Calculated properties

HISS run on ordered In0.2Ga0.2Al0.6N (Cm, monoclinic), carbon atom occupying a nitrogen lattice site (next to 2 Al, 1 Ga and 1 In), 1-in-15 replacement (remark: doubtful) finished: theoretical HOMO-LUMO energy gap ΔE_HL = 1.800 eV